Calculations on the reaction O-H* + O-SnBr3* → (O)2SnBr2* + HBr (later ligand exchange; following O-H* + SnBr4 → O-SnBr3* + HBr; the grafted Sn is bonded to one O of the surface) on amorphous SiO<sub>2</sub> with 4.1 OH/nm² (1.45 nm² cell) with r2SCAN+rVV10 (remark: this method missed its lab check on barriers; one patch of a glass that a learned potential made) yield an activation barrier of 1.21 eV, a reverse barrier (from the adsorbed products) of 0.33 eV and an overall barrier (largest rise from any state to a later one, desorption included) of 1.26 eV.

Calculations on the reaction O2 → O* + O* (dissociative adsorption) on uncovered Pt(111) surface (1.07 nm² cell) with r2SCAN+rVV10 (remark: this method missed its lab check on barriers; its electronic state is in doubt) yield an activation barrier (from the adsorbed state) of 0.49 eV, a transition-state energy (relative to the separated reactants) of -0.28 eV and an overall barrier (largest rise from any state to a later one) of 0.49 eV.

Calculations on the ligand transfer F* + AlCl(CH3)2 → Cl* + AlF(CH3)2, which hands Cl to a top In atom (originally bonded to 6 F; already with 1 Cl in place of as many F) on (01-12) InF<sub>3</sub> (1.17 nm² cell) with ωB97M-V//r2SCAN+rVV10 (remark: r2SCAN+rVV10 missed its lab check on barriers; a barrierless path may exist; a higher saddle may lie on the way; a lower path may exist; other bonds change too; the barrier may be largely the molecule's release from another site) yield an activation barrier (from the adsorbed state) of 1.16 eV, a transition-state energy (relative to the separated reactants) of -0.95 eV and a reverse barrier (from the adsorbed products) of 1.50 eV.

Calculations on the ligand transfer F* + CH3OH → OCH3* + HF, which hands OCH3 to a top Zr atom (originally bonded to 6 F) on (100)-oriented β-ZrF<sub>4</sub> surface (1.54 nm² cell) with r2SCAN+rVV10 (remark: this method missed its lab check on barriers; the saddle may be that of another motion) yield an activation barrier (from the adsorbed state) of 1.23 eV, a transition-state energy (relative to the separated reactants) of -0.33 eV, a reverse barrier (from the adsorbed products) of 0.15 eV and an overall barrier (largest rise from any state to a later one, desorption included) of 1.51 eV.